Task: estimate the PBEsol result for CuAuSn (#139).
Answer: length of lattice vector a 4.079 Å, lattice constant c 12.79 Å, volumetric mass density 11.84 g/cm3, average nearest-neighbor distance 2.667 Å and minimum nearest-neighbour distance 2.634 Å

Task: estimate the LDA (VWN) result for a (111) film of RuGe2 (about 14 Å thick, with Ir for the outermost Ge).
Answer: calculated Eg 0.00 eV